Computed values

compound & space group & theory & result \\
\hline
Rb2SiAs2 & Ibam & r2SCAN+rVV10 & mass density 3.66 g/cc; decomposition energy (negative if stable) -93 meV per atom; energy of cohesion 3.10 eV/atom \\
Ba2GeP2 & P21/c & r2SCAN & mass density 4.53 g/cc; decomposition energy (negative if stable) -26 meV per atom; energy of cohesion 4.00 eV/atom \\
Er5Pt3 & P63/mcm & r2SCAN & mass density 12.97 g/cc; decomposition energy (negative if stable) 33 meV per atom; DOS at the Fermi level 0.81 per eV per atom \\
Ag2CsIn & Pmmn & r2SCAN & mass density 5.68 g/cc; decomposition energy (negative if stable) 47 meV per atom; energy of cohesion 2.29 eV/atom; DOS at the Fermi level 0.41 per eV per atom \\